Calculated properties

We ran r²SCAN on Zr8Co3Ni (P422, No. 89) and found that its average DOS within approximately ±0.4 eV of the Fermi level is 1.093 states/eV per atom, its highest phonon frequency at q = 0 for the cell used in the calculation is 218.8 cm^-1 and its energy of mixing ΔE_mix (reference states: Zr2Co and Zr2Ni, both in space group I4/mcm) is 5.249 meV per atom. We ran r2SCAN+SOC on Ba2Sr2Cd4Si3Ge (I4mm) and found that its average DOS within approximately ±0.4 eV of the Fermi level is 0.170 states/eV per atom. We ran HSE06 on CoNi3Ga4Ge4 (I-42m, No. 121) (-3.6% axial strain along [110] at fixed cross-section) and found that its average DOS within approximately ±0.4 eV of the Fermi level is 0.302 states/eV per atom, its E_strain is 12.58 meV per atom and its uniaxial tensile stress (negative in compression) is -8.083 GPa. We ran vdW-DF3-opt2 on InGaAl2B2Sb6 (Cm, No. 8) and found that its average DOS within approximately ±0.4 eV of the Fermi level is 0.083 states/eV per atom. When HfZr5N6 (P4/mmm, No. 123) is calculated with r²SCAN, the average DOS within approximately ±0.4 eV of the Fermi level is 0.312 states/eV per atom. When LaAu2Cd2 (Fmmm, No. 69) is calculated with r2SCAN+D3(BJ)-ATM, the average DOS within approximately ±0.4 eV of the Fermi level is 0.491 states/eV per atom. When Zr8LiPdAg2 (I4/mmm, No. 139) ([100]–[001] shear strain: +1.5%) is calculated with HSE12, the average DOS within approximately ±0.4 eV of the Fermi level is 0.415 states/eV per atom, the E_strain is 0.792 meV per atom and the shearing stress (τ) is 0.831 GPa. When Zr4AgIn (P2/m) is calculated with optB88-vdW, the average DOS within approximately ±0.4 eV of the Fermi level is 0.949 states/eV per atom. When Ga6N2P3As (P3m1, No. 156) (biaxially strained by +1% in the (0001) plane) is calculated with HISS, the average DOS within approximately ±0.4 eV of the Fermi level is 0.021 states/eV per atom, the E_strain is 2.536 meV per atom and the average in-plane normal stress (+ tensile, − compressive) is 2.314 GPa. We ran HSE06 on Ta3NbAs4S4 (Pm) and found that its average DOS within approximately ±0.4 eV of the Fermi level is 0.445 states/eV per atom. When 1T-TiSe2 (P-3m1) is calculated with HSE03, the average DOS within approximately ±0.4 eV of the Fermi level is 0.197 states/eV per atom. When WHfSe3Te (P3m1) is calculated with HSE06, the average DOS within approximately ±0.4 eV of the Fermi level is 0.228 states/eV per atom. When Ta2NbSnS8 (Pmm2, No. 25) is calculated with r2SCAN+D3(BJ), the average DOS within approximately ±0.4 eV of the Fermi level is 0.455 states/eV per atom. When Mn2FeHf3Sb6 (P-31m, No. 162) is calculated with PBEsol+SOC, the average DOS within approximately ±0.4 eV of the Fermi level is 0.725 states/eV per atom, the highest spin moment of any atom is 3.526 μB and the largest absolute orbital contribution to an atom's magnetic moment is 0.179 μB. We ran SG4 on Ca3Mg3Ge2O2 (Fmm2, No. 42) and found that its average DOS within approximately ±0.4 eV of the Fermi level is 0.112 states/eV per atom. When TiNb2Ni3 (P4/mmm) is calculated with r²SCAN, the average DOS within approximately ±0.4 eV of the Fermi level is 1.023 states/eV per atom and the highest phonon frequency at q = 0 for the cell used in the calculation is 319.1 cm^-1.